Formula	Space group	Functional	Remark	Result
KTlGeCl5Br	Imm2	r2SCAN	doubtful	hole eff. mass (directional harmonic avg.) 1.247 m_e
BeZn2S2Se	P3m1	r2SCAN	-	hole eff. mass (directional harmonic avg.) 0.395 m_e
Ag2CdSiS2Se2	Fmm2	PBEsol	-	hole eff. mass (directional harmonic avg.) 0.631 m_e; G_H 16.78 GPa; polycrystalline Young's modulus (Hill) 46.23 GPa; ν_VRH 0.378; polycrystalline longitudinal sound velocity 4.059 km/s
MgCd2WO6	R3	r2SCAN	-	hole eff. mass (directional harmonic avg.) 2.508 m_e; G_H 70.13 GPa; polycrystalline Young's modulus (Hill) 180.4 GPa; C11 273.9 GPa; C12 126.2 GPa
CdAu2GeS2Se2	C2	PBEsol	-	hole eff. mass (directional harmonic avg.) 0.391 m_e; G_H 9.59 GPa; polycrystalline Young's modulus (Hill) 24.64 GPa; ν_VRH 0.285; polycrystalline longitudinal sound velocity 2.146 km/s
Rb2Ra2SO2	C2/m	PBEsol	doubtful	hole eff. mass (directional harmonic avg.) 1.142 m_e
CsRbLi4As2	Pmm2	r2SCAN	doubtful	hole eff. mass (directional harmonic avg.) 0.464 m_e
Fr2AsIBr4	I4mm	PBEsol	-	hole eff. mass (directional harmonic avg.) 1.533 m_e; G_H 5.54 GPa; polycrystalline Young's modulus (Hill) 14.06 GPa; C11 15.86 GPa; C12 5.88 GPa
Na3TeO3F3	R3	r2SCAN	doubtful	hole eff. mass (directional harmonic avg.) 5.673 m_e
IrGaS	Pmn21	PBEsol	-	hole eff. mass (directional harmonic avg.) 0.303 m_e; G_H 90.03 GPa; polycrystalline Young's modulus (Hill) 225.8 GPa; ν_VRH 0.254; polycrystalline longitudinal sound velocity 5.170 km/s
CdInAlSe4	I-4	mTASK	doubtful	hole eff. mass (directional harmonic avg.) 0.507 m_e
BeCu2Cl4	I-42m	GFN1-xTB (tight binding)	doubtful	hole eff. mass (directional harmonic avg.) 4.201 m_e